AlAsO3 (Pnma) by DFT-HSE06 → calculated minimum direct band gap 4.95 eV
CsCl2F (R3m) by r²SCAN+rVV10 → weighted surface energy of the Wulff shape 0.18 J m⁻², degree of flatness of the equilibrium particle shape 1
Li2Cu5Si4O14 (P-1) by r²SCAN+U → heat of formation -2.10 eV/atom
anti-Th3P4-type La4Sb3 by DFT-PBEsol → mass density 6.99 g/cm³, decomposition energy (negative if stable) -27 meV atom⁻¹, total DOS at the Fermi energy 1.12 per eV per atom